Simulation summary

r²SCAN predicts that hexagonal Y-In-Sn compound Y10In3Sn3 (P-62m) has a volume of 29.1 Å³/atom.